Computed values

Crystal & Symmetry & Case & Method & Remark & Result \\
\hline
SnAg4P10 & R3m & - & r2SCAN + spin-orbit coupling & The undoped crystal's own electrons and holes change the coefficient by 10 μV/K or more up to 10²⁰ per cm³ at 300 K, up to 10²⁰ at 600 K and up to 10²⁰ at 900 K, and the second set's often at heavier doping and lower temperature too. Those values, of which some even have their sign reversed, hang on the overlap, and on giving electrons and holes the same relaxation time. r2SCAN can close a real gap. HSE06 gives these bands no gap & undoped Seebeck coefficient at 300 K 4 uV/K; undoped Seebeck coefficient at 600 K -1 uV/K; undoped Seebeck coefficient at 900 K -11 uV/K \\
ordered CdSnSb1.5P0.5 & C2 & - & r2SCAN+rVV10 & may be too low, without LO-TO splitting & upper limit of the phonon spectrum 315 cm-1 \\
ZrLa2Se5 & Pnma & - & r2SCAN+rVV10 and r2SCAN & - & wavenumber of the most intense infrared band 177 cm-1; intensity of the strongest IR band 453 km/mol; IR intensity summed over all modes 2797 km/mol; highest longitudinal-optic (LO) polar mode frequency 249 cm-1 \\
AgCdGaTe3 & Cm & - & r2SCAN+rVV10 & - & average phonon frequency ⟨ω⟩ 110 cm-1; Debye temperature from the mean lattice vibrational frequency 212 K; largest frequency gap in the phonon band structure 8 cm-1; ZPE 20.5 meV atom⁻¹; specific heat at constant volume at 298 K 0.216 J g⁻¹ K⁻¹ \\
MgSr2P2 & Cmc21 & - & r2SCAN+rVV10 and r2SCAN & - & electron Fröhlich parameter αe 0.955; e⁻ polaron binding energy 34 meV; electron polaron mass 0.48 mₑ; hole polaron coupling constant (Froehlich alpha) 1.31; hole-polaron binding energy Eb 48 meV; hole effective mass including the polaron correction 1.0 mₑ \\
O3-CrKS2 & - & - & r2SCAN and HSE06 & - & wavenumber of the most intense infrared band 290 cm-1; intensity of the strongest IR band 914 km/mol; IR intensity summed over all modes 1130 km/mol; highest longitudinal-optic (LO) polar mode frequency 356 cm-1 \\
In2ZnO4 & Pnma & at a temperature of 600 K & DFT (r2SCAN) & - & upper cut-off frequency enclosing 50% of the integrated spectral thermal conductivity κ(ω) 57 cm-1; upper cut-off frequency enclosing 90% of the integrated spectral thermal conductivity κ(ω) 173 cm-1 \\
Ga3O7As & R3m & - & DFT (r2SCAN) & without LO-TO splitting & top zone-centre optical mode 967 cm-1 \\